Calculations on the gas-phase reaction Ti(NMe2)4 + H2S → Ti(NMe2)3(SH) + HNMe2 with r2SCAN-D4//PBE0-D3(BJ) (remark: not checked against measurements; the barrier from the reactants' complex may be much higher) yield a ΔH‡ (298 K), one step, relative to separated reactants of -12.6 kJ/mol.